Computed values

We ran HSE on ZrO2 (polar orthorhombic, No. 29) doped with La and Ta on 6.25% and 6.25% of the cation sites respectively (fully relaxed, single Zr28La2Ta2O64 SQS) (remark: not checked against measurements) and found that its bulk modulus (Voigt–Reuss–Hill average) is 193 GPa and its Hill-averaged shear modulus is 99 GPa.
We ran a collision-limit estimate on ωB97M(2)//PBE0-D3(BJ) on the gas-phase reaction Os(PF3)4 → Os(PF3)3 + PF3 (remark: not checked against measurements; a ground state's spin is unsure) and found that its upper bound on log10(k∞/s⁻¹) at 200 °C is -5.3, its upper bound on log10(k∞/s⁻¹) at 300 °C is -1.0 and its upper bound on log10(k∞/s⁻¹) at 400 °C is 2.1.
We ran scalar-relativistic r2SCAN on the Ca–Ir pair (neutral atoms, isolated) (sign convention: + for a positive Ir end, state: lowest found) and found that its dipole moment with the atoms 0.7 Å apart is -1.99 D, its dipole moment with the atoms 0.8 Å apart is -1.16 D, its dipole moment with the atoms 0.9 Å apart is -1.11 D, its dipole moment with the atoms 1 Å apart is -1.61 D, its dipole moment with the atoms 1.1 Å apart is -2.36 D and its dipole moment with the atoms 1.2 Å apart is -3.18 D.
When a nearest-neighbor Mg_Si–V_C pair in 4H-silicon carbide (hk configuration, Si(h) and C(k) sites, total magnetic moment 1 μ_B for q = +1 and 0 μ_B for q = 0) is calculated with HISS (remark: this method missed its lab check), the (0/+) level relative to the valence band maximum is 0.60 eV and the (0/+) level's depth below the conduction band minimum is 3.08 eV.
When a freestanding ZrO2 membrane with (110) faces and 8 cation layers, derived from the cubic Fm-3m polymorph (H2O adsorbed on both faces, 2 per 36 Å² on each) is calculated with one-shot HSE06 on r2SCAN+rVV10 orbitals and geometries (remark: not checked against measurements; the film left that phase as it relaxed, and what it became depends on the search; sensitive to the arrangement of H; the k-mesh can miss a band edge), the ionisation potential averaged over the two faces is 6.95 eV, the electron affinity referenced to the mean vacuum level of the two surfaces is 1.23 eV and the calculated band gap E_g (counting any surface states) is 5.72 eV.
We ran HSE on interstitial H in the near-interface region of the Al2O3/GaN(0001) system (5.1 Å into the GaN from interface 2, the N face, (000-1), of GaN against Al2O3, bonded to 1 N at charge +1, bonded to 3 Ga at charge -1, Fermi level at the VBM of GaN, against H2 molecules) (remark: one site in one model; not checked against measurements) and found that its formation energy (q = +1) is -0.95 eV, its formation energy (q = 0) is 3.00 eV and its formation energy (q = -1) is 4.95 eV.
We ran transition-state theory on RPBE//r2SCAN+rVV10 on the reaction O-Mo(NMe2)3* → O-Mo(NMe2)(NMeCH2)* + HNMe2 (hydrogen transfer between ligands; following O-H* + Mo(NMe2)4 → O-Mo(NMe2)3* + HNMe2; the grafted Mo is bonded to one O of the surface) on hydroxylated (101) surface of α-cristobalite SiO2, 4.9 OH nm⁻², all single silanols (slab model with a 1.63 nm² lateral cell) (remark: not checked against measurements; a spin crossing wasn't calculated) and found that its log10 of the rate constant in s⁻¹ at 100 °C is -12.9, its log10 of the rate constant in s⁻¹ at 200 °C is -7.6, its log10 of the rate constant in s⁻¹ at 300 °C is -4.1 and its log10 of the rate constant in s⁻¹ at 400 °C is -1.7.
We ran r2SCAN on r2SCAN+rVV10 geometries on reacted NF3 (split into FN (on O) and 2 × F (on Hf)) on monoclinic HfO2(-111) hydroxylated to 2.3 bridged and 2.3 terminal OH groups/nm² (coverage = 0.76/nm2) (remark: other products may be lower) and found that its vacuum level (VL) shift due to the adsorbate, referenced to the adsorbate-free surface is 0.39 eV.
When Zr_Al–V_Al defect complex in Zr4Al3 in #191 is calculated with GGA-PBEsol (remark: the same calculation in r2SCAN missed its lab check on diffusion in compounds; a lower path may exist), the c-axis migration barrier is 5.74 eV and the c-axis diffusion activation energy Q, E_f + E_m, stoichiometric composition at 300 °C is 8.29 eV.
We ran r²SCAN on an O atom (bonded to 1 In, 1 Ga and 1 Zn; 2.60 Å from the defect) at interstitial H (charge +1; as a hydroxyl; nearest metals Ga at 2.4 Å, Ga at 2.5 Å, Ga at 2.8 Å, Ga at 2.8 Å and In at 3.2 Å) in a-InGaZnO (In:Ga:Zn = 2:3:1) (remark: such values missed their lab check; a learned potential made the glass) and found that its ¹⁷O NMR quadrupolar coupling parameter C_Q is 4.30 MHz and its asymmetry parameter η of the electric field gradient tensor is 0.41.
When the V–Ge pair (neutral atoms, isolated) (lowest state identified, spin-unrestricted SCF) is calculated with scalar-relativistic CCSD(T) (remark: unlike r2SCAN's), the excess of α over β electrons at an interatomic distance of 1 Å is 3.
When the gas-phase dissociation MoF2(OH) → MoF(OH) + F is calculated with CCSD(T)//ωB97X-D3(BJ) (remark: not checked against measurements), the dissociation energy at 0 K is 5.47 eV.
When a Ga atom (bonded to 4 O; 3.71 Å from the defect) at interstitial H (charge -1; as H on metal; nearest metals In at 1.9 Å, In at 1.9 Å, Zn at 3.5 Å, Zn at 3.5 Å and In at 3.6 Å) in a-InGaZnO (In:Ga:Zn = 4:2:3) is calculated with r²SCAN (remark: such values missed their lab check; a learned potential made the glass; usually not the lowest form at this charge; includes a lasting rearrangement of the glass), the ⁷¹Ga C_Q is 14.5 MHz and the asymmetry parameter η of the electric field gradient tensor is 0.17.
When the displacement of one H2O from aqueous [Ga(H2O)6]³⁺ by Cl⁻ to form [GaCl(H2O)5]²⁺ is calculated with ωB97M-V/SMD//B3LYP-D4 with 12 explicit outer waters plus a DLPNO-CCSD(T) correction found without them (remark: the same calculation in ωB97M-V/SMD missed its lab check; the method's mean absolute error on like measurements is 2.3 log units), the log₁₀ K_bind (25 °C) is -1.7.
We ran RPBE//r2SCAN+rVV10 on the reaction H* + H* → H2(g) (recombinative desorption) at the two atoms of one dimer (Si-H and Si-H) on H-terminated Si(001)-(2×1) under −3.0% in-plane strain (slab model with a 2.22 nm² lateral cell) (remark: r2SCAN+rVV10 missed its lab check on barriers) and found that its E_act is 2.53 eV and its reverse activation energy from the adsorbed products is 0.72 eV.
We ran r2SCAN+rVV10//rev-vdW-DF2 on the reaction cyclo[CH2CH2CHCHCH]* → CpH* + H* on Al-terminated γ-TiAl(110) (remark: not checked against measurements; the slab's lower magnetic state isn't used) and found that its ΔE_rxn (species adsorbed separately) is 0.00 eV.